Simulation summary

* trigonal Sn2GeSeTe2 (P3m1): DFT (PBEsol) formation energy -0.27 eV per atom